Computed values

At the r2SCAN on HSE06 geometries level, a pair made of Y at the Zr position and Ge at the Zr position in monoclinic zirconia [P2_1/c] (charge 0, spin 1/2, about C1 symmetry, nucleus: Zr with 7 O at 2.02 to 2.36 Å, 2.12 Å from the atom with the most spin) (remark: a lower, rearranged state exists; the isotropic part lacks core polarization; in a test radical the isotropic part was over 25% off the all-electron value) shows a ⁹¹Zr anisotropic hyperfine coupling constant b (A∥ = a + 2b) of -0.90 MHz.